crystal, case, theory, remark, Ir-Ir bond length (min) [Å], Ir-Ir bond length (max) [Å], Ir–C bond length to the adsorbate [Å], Ir–Co bond length to the adsorbate [Å]
bare Ir(111) surface, "surface Ir atom (bonded to 9 Ir, and to C and Co of the adsorbate; 0.1 Å above the adsorbate-free surface's top heavy atom) beside the adsorbed product of the step CCTBA → CO* + C11H10Co2O5* (CCTBA dissociates at its Co-C bond), surface coverage 0.98 nm⁻²", r2SCAN+rVV10, the product may have lower forms, 2.73, 2.81, 2.09, 2.73